DFT results

tetragonal GdNi2P2 (I4/mmm) was studied in DFT (r2SCAN), where its normalized first moment of the occupied P 3p projected density of states about E_F equals -5.20 eV.
Within r2SCAN+rVV10 shifted to the HSE06 gap, monoclinic NaSH·H2O (C2/m) is found to have a n_∞ of 1.60, an electronic dielectric constant of 2.55, a 589 nm refractive index of 1.63, a long-wavelength birefringence of 0.056, an optical birefringence at 589 nm of 0.063 and an Abbe coefficient of 31.
trigonal ordered Ba1.5Ca0.5SbO3 (P-3m1) was studied in DFT (r2SCAN), where its C_abs/V of a small sphere in water (400–700 nm) equals 17 μm²/μm³ and its C_abs/V of a small sphere in water (700–1350 nm) equals 10 μm²/μm³.
BaWO4 (Cmcm) was studied in DFT (r2SCAN), where its hole effective mass along [100] equals 1.9 m0, its effective hole mass along the crystallographic c axis equals 4.2 m0 and its m*_h,b equals 8.3 m0.
orthorhombic KNaMnO2 (Cccm) was studied in r2SCAN+U, where its 3p orbital population per K atom (occupied states) equals 5.9, its K 3p-band center vs. VBM (occupied states) equals -13.90 eV, its 3d orbital population per Mn atom (occupied states) equals 5.2, its Mn 3d-band center vs. VBM (occupied states) equals -2.20 eV, its 2p orbital population per O atom (occupied states) equals 5.3 and its O 2p-band center vs. VBM (occupied states) equals -2.39 eV.
Mg14CoAlO16 (Pmmm) was studied in r2SCAN+U, where its mean atoms-in-molecules (AIM) charge on Mg equals 1.74 e, its mean atoms-in-molecules (AIM) charge on Co equals 0.68 e, its mean atoms-in-molecules (AIM) charge on Al equals 2.57 e and its mean atoms-in-molecules (AIM) charge on O equals -1.73 e.
orthorhombic Ta4Cr3Fe (Pmmm) was studied in DFT (r2SCAN), where its size of the spin moment per iron atom with spin-orbit interaction included equals 0.82 μ_B and its total spin magnetization with SOC equals 1.49 μB per formula unit.
monoclinic KTlPdBr6 (C2) was studied in r2SCAN+rVV10 shifted to the HSE06 gap, where its principal refractive index at 589 nm (axis inclined 40° to c) equals 2.05, its RI at 589 nm (vibration direction 50° from a) equals 2.35 and its refractive index along the b axis at 589 nm equals 2.44.
Within DFT (r2SCAN), orthorhombic La5Y3 (Cmmm) is found to have a mean atoms-in-molecules (AIM) charge on La of -0.05 e and a mean atoms-in-molecules (AIM) charge on Y of 0.08 e.
PbLa2S4 (I-42d) was studied in DFT (r2SCAN), where its ab-plane hole mass equals 1.0 m0 and its effective hole mass along the crystallographic c axis equals 14 m0.
monoclinic Ca2La2PdPt2 (C2/m) was studied in DFT (r2SCAN), where its ħω_p (intraband, unscreened) equals 2.93 eV, its unscreened plasma energy (minimum over polarisation directions) equals 2.55 eV, its lowest plasmon frequency equals 10.36 eV, its −ε′/ε″ (633 nm) equals 0.11, its α_s (opaque sample) equals 47 % and its VLT (10 nm film) equals 43 %.
Within r2SCAN+rVV10, Sr6P2ON (C2/m) is found to have an imaginary part of the interband dielectric function at 3 eV of 3.3 and an imaginary part of the interband dielectric function at 5 eV of 5.4.